First-principles data

Compound & Space group & Theory & Magnetic moment [μ_B/atom] \\
\hline
La$_{7}$BiTi$_{8}$Sb$_{8}$O$_{48}$ & P312 & HSE06 hybrid DFT & 0.00 \\
HfNi & Pnma & r2SCAN meta-GGA & 0.00 \\